Simulation summary

Task: estimate the r2SCAN with a full core hole result for an O atom (neighbours Ga at 1.94 Å (which has 5 O), In at 2.08 Å (5 O), In at 2.20 Å (6 O), In at 2.24 Å (6 O)) in amorphous InGaZnO₄ quenched at 3 K/ps (defect-free quenched configuration #4, spectral broadening 1 eV, measured ZnO peak used as the energy calibration standard) (remark: such values missed their lab check; a learned potential made the glass).
Answer: rising-edge energy at 0.25 Mb in the O K-edge absorption spectrum 532.04 eV, centroid energy of the O K-edge absorption spectrum between 528 and 548 eV 538.59 eV, O K-edge XANES peak energy (peak 1 of 2) 534.3 eV and energy position of oxygen K-edge XANES peak 2 of 2 540.2 eV

Q: What does optB88-vdW//r2SCAN+rVV10 give for the reaction O-H* + HfCp2Cl2 → O-Hf(C5H5)2Cl* + HCl (HfCp2Cl2 = dichlorobis(cyclopentadienyl)hafnium) on a-SiO₂ slab with 4.1 surface OH per nm² (surface cell area 1.45 nm²) (remark: r2SCAN+rVV10 missed its lab check on barriers; a lower path may exist; one patch of a glass that a learned potential made; the slab has a lower form)?
A: The transition-state energy relative to the separated reactants is -0.53 eV.